We ran r2SCAN+rVV10 on a surface O atom (bonded to 3 Hf, and to Mo of the adsorbate; 1.3 Å below the adsorbate-free surface's top heavy atom) beside intact adsorbed MoO2Cl2 on hydroxylated monoclinic HfO2(-111), with 2.3 terminal OH, 2.3 bridging OH and 2.3 H2O per nm² (coverage 0.76 per nm²) (remark: a bond of the surface opens) and found that its d_min(O–Hf) is 2.13 angstrom, its distance from O to its farthest bonded Hf neighbor is 2.47 angstrom and its O–Mo bond length to the adsorbate is 2.01 angstrom.